First-principles data

formula  space group  system  method  remark  result
cubic intermetallic RhSn(0 0 1) slab  P2_13  5.1 Å thin film  GGA-PBEsol  -  DOS near E_F (about ±0.2 eV) 0.544 states/eV per atom
tetragonal intermetallic Cu2Zn(1 0 0) slab  I4/mmm  3.9 Å thin film  GGA-PBEsol  -  DOS near E_F (about ±0.2 eV) 0.356 states/eV per atom
B20 PtAl  P213  -  PW91  -  DOS near E_F (about ±0.2 eV) 0.167 states/eV per atom
hexagonal RuNiSi (ruthenium nickel silicide)  P-62m  -  LDA  -  DOS near E_F (about ±0.2 eV) 1.163 states/eV per atom
CaF2-type CoSi2(1 1 0) slab  -  9.4 Å thin film  GGA-PBEsol  -  DOS near E_F (about ±0.2 eV) 0.548 states/eV per atom
orthorhombic TiRuSi (titanium ruthenium silicide)  Pnma  (0 0 1) facet, 3.6 Å thin film  GGA-PBE  -  DOS near E_F (about ±0.2 eV) 1.030 states/eV per atom
HfZrTiN3  P3m1  (11-20) surface, 4.7 Å film  r²SCAN  -  DOS near E_F (about ±0.2 eV) 0.575 states/eV per atom
Rh  Fm-3m  (001) surface, 23.0 Å film  WC  -  DOS near E_F (about ±0.2 eV) 1.454 states/eV per atom
rhombohedral intermetallic RhCo(11-20) slab  R-3m  3.9 Å thin film  GGA-PBEsol  -  DOS near E_F (about ±0.2 eV) 1.788 states/eV per atom; spin polarization P close to the Fermi level -27.50 %; largest on-site spin moment 1.983 Bohr magnetons
hexagonal diamond Sn(0001) slab  -  film thickness: 11.3 Å, termination: H  GGA-PBE  doubtful  DOS near E_F (about ±0.2 eV) 0.021 states/eV per atom
tetragonal intermetallic RuFe2Ni(1 1 0) slab  P4/mmm  8.4 Å thin film  GGA-PBEsol  -  DOS near E_F (about ±0.2 eV) 1.407 states/eV per atom; spin polarization P close to the Fermi level 0.07 %; largest on-site spin moment 3.055 Bohr magnetons
O1-CoO2  P-3m1  -  LDA  -  DOS near E_F (about ±0.2 eV) 0.899 states/eV per atom; Fermi-surface average of v_F 1.608 10⁵ m/s; spin polarization P close to the Fermi level -40.62 %; largest on-site spin moment 0.496 Bohr magnetons
tetragonal HfCoNiSi2 (hafnium cobalt nickel silicide)  I-4m2  (1 0 0) facet, 7.4 Å thin film  GGA-PBEsol  -  DOS near E_F (about ±0.2 eV) 0.755 states/eV per atom
tetragonal intermetallic TiNbRuAl2(1 1 0) slab  I4mm  8.7 Å thin film  GGA-PBEsol  -  DOS near E_F (about ±0.2 eV) 0.690 states/eV per atom
rhombohedral intermetallic NiPt(10-10) slab  R-3m  4.7 Å thin film  GGA-PBE  -  DOS near E_F (about ±0.2 eV) 1.577 states/eV per atom; spin polarization P close to the Fermi level -55.60 %; largest on-site spin moment 0.934 Bohr magnetons
tetragonal ordered Hf0.4Zr0.2Ti0.4N(1 1 0) slab  I4/mmm  6.6 Å thin film  GGA-PBEsol  -  DOS near E_F (about ±0.2 eV) 0.388 states/eV per atom